DFT results

PdRhIn2 (space group #225) was studied in BEEF-vdW, where its C44 equals 58.40 GPa and its Poisson's ratio (Hill) equals 0.394.